Simulation summary

crystal & system & functional & remark & H-O distance at the transition state (a bond that the reaction forms) [Å] & Mo-H distance at the transition state (a bond that the reaction forms) [Å] & H-H distance at the transition state (a bond that the reaction breaks) [Å] & lower bound on the transition state's imaginary frequency [cm-1] & zero-point correction to the transition-state energy (relative to the separated reactants) [eV] \\
\hline
hydroxylated monoclinic ZrO2(-111), with 4.5 bridging OH per nm², carrying the product of O-H* + Mo(MeCp)(CO)2(NO) → O-Mo(CO)2(NO)* + MeCpH & reaction Mo(CO)2(NO)* + H2 → MoH(CO)2(NO)* + H* (with that H on an atom that held the fragment), 1.33 nm² cell & r2SCAN+rVV10 & the reference surface relaxed to a lower form & 1.46 & 2.09 & 0.90 & 795 & 0.12 \\